With HSE06 ΔSCF on r2SCAN+rVV10 geometries, we obtain for a surface Ti atom (bonded to 6 O; 1.5 Å below the adsorbate-free surface's top heavy atom; Ti-O 1.83 to 2.18 Å) beside intact adsorbed ZrCl4 on TiO₂(001) (anatase, hydroxylated, terminal OH at 4.7 nm⁻²) (surface concentration Γ = 0.78 nm⁻²) (remark: its lab check passed, but had no case like this; the real surface's full reconstruction is left out; its calibration, in a metal, may not carry over; less sure, as electrons probably drifted into a level that the hole pulls down; less sure for a transition metal in a compound) a Ti 2p3/2 binding energy (referenced to the vacuum level of the adsorbate-free surface, calibrated to one measured line) of 463.85 eV.

With ωB97M-V//r2SCAN+rVV10, we obtain for EtSH adsorbed on hydroxylated α-Al2O3(1-102), with 4.1 terminal OH and 4.1 bridging OH per nm² (coverage 0.82 per nm², reacted: split into C2H5S (on Al) and H (on O), 1 S-H bond opened) (remark: not checked against measurements; other products may be lower) an adsorption energy with surface reaction, referenced to the gas-phase molecule (exothermic negative) of -1.15 eV.

Calculations on an O atom (bonded to 2 Ga and 1 Zn at 1.86 to 2.03 Å) in amorphous gallium-zinc oxide (1:2 Ga:Zn) (defect-free quenched configuration #6) with r2SCAN (remark: such values missed their lab check; a learned potential made the glass) yield a ¹⁷O C_Q of 5.71 MHz and a η (EFG) of 0.65.

Calculations on the third transition state in the aqueous cleavage of the Si-O bond of Si-OH at a corner of the cage Si4O6, whose other corners bear H (a cluster model of SiO2) by OH⁻ (3 further explicit waters, etchant at 1 mol/L, associative path; at this point: Si-O breaks) with ωB97M-V/SMD//B3LYP-D4 yield a Wiberg bond index (WBI) for the Si-O bond to the departing group of 0.14, an IAO atomic charge at the Si centre of 1.82 e and a q_IAO(leaving O) of -0.76 e.

With LAK ΔSCF on r2SCAN geometries, we obtain for an In atom (neighbours O at 2.04, 2.15, 2.17, 2.21 and 2.27 Å; nearest metal Ga at 2.97 Å; 2.4 Å from the defect) at an O vacancy (charge +2; the missing O was bonded to 2 In and 1 Ga; nearest metals In at 2.3 Å, Ga at 2.3 Å, In at 2.4 Å, Ga at 3.2 Å and In at 3.4 Å) in amorphous indium-gallium oxide (3:1 In:Ga) (remark: not checked against measurements; a learned potential made the glass; includes a lasting rearrangement of the glass; without the cell's charged background, about 0.2 eV higher per unit of positive charge) a ΔEB(In 3d) with respect to the pristine-film In average of 0.66 eV.

Calculations on a Cr atom occupying a Ti lattice site in tetragonal SrTiO₃ (charge -1, spin 3/2, about C1 symmetry, nucleus: Cr with 6 O at 1.97 to 1.99 Å, part of the defect and with the most spin) with r2SCAN on HSE06 geometries (remark: some of the distortion may be the host's own; its structure isn't quite that of the measured centre) yield a N↑ − N↓ in the atom's Voronoi cell of 2.657 electrons.

With a mean-field microkinetic model on RPBE//rev-vdW-DF2 (worse than guessing on published processes), we obtain for thermal ALD of CoAl on Al/Co-terminated CoAl(110) from Co(tmeda)Cl2, then Al(N(CH3)2)3, then H2 (doses: 10 Pa for 2 s then 100 Pa for 10 s then 100 Pa for 10 s, with 5 s purges, tmeda: tetramethylethylenediamine) (remark: this model missed its lab check; the model has no sink for the precursor's carbon, so any that stays limits growth; no growth of CoAl; that may be false, as this functional puts deposition too far uphill) a net Al gain per ALD cycle at a substrate temperature of 300 °C of -0.0086 atoms/nm², a net Co gain per ALD cycle at a substrate temperature of 300 °C of 0.14 atoms/nm², a net Al gain per ALD cycle at a substrate temperature of 400 °C of 0.12 atoms/nm² and a net Co gain per ALD cycle at a substrate temperature of 400 °C of 0.12 atoms/nm².

With HSE06, we obtain for a zirconium–oxygen divacancy in ordered Hf₀.₅Zr₀.₅O₂ (space group Pc) (O site, 1 Hf + 2 Zr neighbours at a mean 2.11 Å, net moment 1 μB at charge +1 and 0 μB at charge 0, metastable form at charge +1) (remark: the carrier changes its orbital on the way; such barriers missed their lab check, and real ones can be far lower) a classical electron trapping barrier from configuration-coordinate potential energy curves, defect charge +1 before capture of 1.72 eV and a Marcus barrier for conduction-band electron capture by the +1 charge state of 2.29 eV.

Calculations on the etch step (*O)2SiF2 + Cl(g) → (*O)SiClF2 + *O• (Cl• breaking the Si-O back bond, from the Si side) on amorphous SiO₂ (4.1 F nm⁻²) (initial first coordination shell of one Si: F at 1.56, 1.58 Å and O at 1.60, 1.61 Å, in-plane cell area 1.45 nm²) with transition-state theory on HSE06-D3(BJ)//r2SCAN+rVV10 with a CCSD(T) cluster correction (remark: this method missed its lab check on barriers; a lower path may exist; one patch of a glass that a learned potential made; one site of one small amorphous model; semilocal DFT tends to lower or remove radicals' barriers; the surface is metastable, as it has a lower form) yield a common logarithm of the elementary-step rate constant in s⁻¹ at 25 °C, referenced to the adsorbed state of -24.9 and a common logarithm of the elementary-step rate constant in s⁻¹ at 250 °C, referenced to the adsorbed state of -8.9.

Calculations on the complex formed by a Zr atom occupying an Al lattice site and a Hf atom occupying an Al lattice site in aluminum nitride AlN (charge -1, spin 1/2, about Cs symmetry, nucleus: Al with 4 N at 1.80 to 1.92 Å, 3.22 Å from the atom with the most spin, mean of 2 alike) with r2SCAN on HSE06 geometries yield an e²qQ/h of ²⁷Al of -4.78 MHz and a N↑ − N↓ in the atom's Voronoi cell of 0.005 electrons.

With harmonic transition-state theory on r2SCAN+rVV10//rev-vdW-DF2, we obtain for the reaction CHCCHCO* → CHCCH* + CO* on Rh(100) (remark: the same calculation in rev-vdW-DF2 missed its lab check on barriers) a log10 k_fwd (s⁻¹) at 200 °C of 6.6, a log10 k_fwd (s⁻¹) at 300 °C of 7.7, a log10 k_fwd (s⁻¹) at 400 °C of 8.5, a common logarithm of the rate constant of the back reaction in s⁻¹ per site, at 300 °C and unit coverages of 0.5 and a log10 of the reaction probability per incident gas molecule at 300 °C of 0.0.

With LAK on r2SCAN geometries, we obtain for an In atom (bonded to 6 O; 2.98 Å from the defect) at interstitial H (charge -1; as a hydroxyl; nearest metals Ga at 2.3 Å, In at 2.6 Å, In at 2.8 Å, In at 2.8 Å and Ga at 3.0 Å) in amorphous In-Ga-Zn oxide (In:Ga:Zn = 3:1:2) (remark: such values missed their lab check, which had only other elements; a learned potential made the glass; it may ionize in a larger cell; metals trap two of the electrons, and in HSE06 such forms are almost never as stable as charge +1) a ¹¹⁵In nuclear quadrupole coupling constant (C_Q) of 188 MHz.

Calculations on an H atom (of a hydroxyl; nearest O at 0.983 and 1.90 Å; its O has Ga at 1.98 Å (which has 5 O), Zn at 2.08 Å (5 O), Zn at 2.25 Å (5 O)) at interstitial H (charge +1; as a hydroxyl; nearest metals Zn at 2.5 Å, Ga at 2.5 Å, Zn at 2.5 Å, Zn at 2.6 Å and Ga at 2.8 Å) in amorphous gallium-zinc oxide (1:1 Ga:Zn) with HSE06 on r2SCAN geometries (remark: such values missed their lab check, which had only other elements; a learned potential made the glass; includes a lasting rearrangement of the glass) yield a ²H QCC (C_Q) of 0.242 MHz and a η (EFG) of 0.03.

Calculations on Cp adsorbed on Al-terminated D023-ZrAl3(110) with rev-vdW-DF2 (remark: this method missed its lab check) yield an E_f (vs. CH₄(g), H₂(g)) of 4.88 eV.

With LAK ΔSCF on r2SCAN geometries, we obtain for the O atom (of those within 4 Å) whose 1s level changes most at an O vacancy (charge +2) in amorphous phase of In-Ga-Zn-O with 3:2:1 cation stoichiometry (remark: not checked against measurements; a learned potential made the glass; without the cell's charged background, about 0.2 eV higher per unit of positive charge; some sites aren't minima in HSE06; some sites include a lasting rearrangement of the glass) an average O 1s chemical shift from the mean oxygen binding energy in the defect-free film (36 sites) of 0.39 eV, a ΔBE(O 1s) relative to the O mean in the defect-free film (min of 36 sites) of -0.65 eV, a shift in O 1s core-electron binding energy (ΔCEBE) from the O average of the film without defects, maximum of 36 sites of 1.48 eV, a site-averaged oxygen 1s core-electron binding energy shift (ΔCEBE) for the 4 sites bonded to 2 indium and 1 gallium atoms, relative to the oxygen mean in the defect-free film of 0.21 eV, a site-averaged O 1s CLS in 2 In + 1 Ga + 1 Zn coordination (5 sites, site BE minus mean O BE in the defect-free film) of 0.63 eV and an average O 1s chemical shift for oxygen bonded to 3 In (3 sites, relative to the mean oxygen binding energy in the defect-free film) of 0.14 eV.

Calculations on a freestanding 3 nm thick membrane with (111) surface orientation, made of Co (space group Fm3̄m) (15-layer slab) with RPBE on rescaled PBEsol geometries yield a highest atom-resolved magnetic moment of 1.77 Bohr magnetons, a minimum local magnetic moment (negative if antiparallel to the largest) of 1.70 Bohr magnetons and a summed site magnetic moments Σm_i per 15-atom cell of 25.68 Bohr magnetons.